the reaction C2H5* → CH3* + CH2* on Si-terminated tetragonal WSi2(112) by r2SCAN+rVV10//rev-vdW-DF2 (remark: not checked against measurements; the surface itself rearranges) → reaction energy with each species adsorbed separately -0.19 eV
low-density a-InGaZnO4 (ρ = 5.24 g/cm³), O atom (bonded to 1 In, 1 Ga and 1 Zn at 1.83 to 2.13 Å), undefected host, quenched structure no. 6 by r2SCAN (remark: such values missed their lab check; a learned potential made the glass) → oxygen-17 quadrupolar coupling C_Q 5.18 MHz, EFG tensor asymmetry 0.33